Simulation summary

InGaZnO₄ with an amorphous structure, O atom (bonded to 2 In, 1 Ga and 1 Zn; to 2 In and 1 Ga without the defect; 3.50 Å from the defect) at interstitial H (charge -1; as a hydroxyl; nearest metals Ga at 2.5 Å, In at 2.7 Å, In at 2.9 Å, In at 2.9 Å and Zn at 3.0 Å) by r2SCAN (remark: not checked against measurements; a learned potential made the glass; it may ionize in a larger cell; metals trap two of the electrons, and in HSE06 such forms are almost never as stable as charge +1; includes a lasting rearrangement of the glass; without the cell's charged background, about 0.2 eV higher per unit of positive charge; with the core hole its sign may differ) → initial-state O 1s binding-energy shift (relative to its element's mean in the defect-free film) -0.24 eV, initial-state O 1s binding-energy shift (relative to the same atom without the defect) 0.11 eV
non-crystalline In–Ga–Zn oxide with [In]:[Ga]:[Zn] = 2:1:2, O atom (bonded to 1 In, 1 Ga and 1 Zn; 3.20 Å from the defect) at an O vacancy (charge 0; the missing O was bonded to 2 In, 1 Ga and 1 Zn; nearest metals Zn at 1.5 Å, In at 1.9 Å, Ga at 2.5 Å, In at 2.6 Å and Zn at 3.1 Å) by r2SCAN (remark: not checked against measurements; a learned potential made the glass; with the core hole its sign may differ) → initial-state O 1s binding-energy shift (relative to its element's mean in the defect-free film) -0.19 eV, initial-state O 1s binding-energy shift (relative to the same atom without the defect) 0.15 eV
amorphous In-Ga oxide (In:Ga = 1:1), O atom (bonded to 1 In and 3 Ga; to 1 In and 2 Ga without the defect; 2.91 Å from the defect) at interstitial H (charge -1; as a hydroxyl; nearest metals Ga at 2.5 Å, Ga at 2.5 Å, Ga at 2.5 Å, In at 2.5 Å and Ga at 3.1 Å) by r2SCAN (remark: not checked against measurements; a learned potential made the glass; metals trap two of the electrons, and in HSE06 such forms are almost never as stable as charge +1; includes a lasting rearrangement of the glass; without the cell's charged background, about 0.2 eV higher per unit of positive charge; with the core hole its sign may differ) → initial-state O 1s binding-energy shift (relative to its element's mean in the defect-free film) 0.12 eV, initial-state O 1s binding-energy shift (relative to the same atom without the defect) -0.14 eV
amorphous In-Ga-Zn oxide (In:Ga:Zn = 4:2:3), O atom (bonded to 3 In and 1 Ga; to 2 In and 1 Ga without the defect; 2.85 Å from the defect) at an O vacancy (charge 0; the missing O was bonded to 1 In, 1 Ga and 1 Zn; nearest metals In at 1.4 Å, Zn at 1.9 Å, Zn at 2.7 Å, Ga at 3.1 Å and In at 3.4 Å) by r2SCAN (remark: not checked against measurements; a learned potential made the glass; with the core hole its sign may differ) → initial-state O 1s binding-energy shift (relative to its element's mean in the defect-free film) 0.44 eV, initial-state O 1s binding-energy shift (relative to the same atom without the defect) 0.23 eV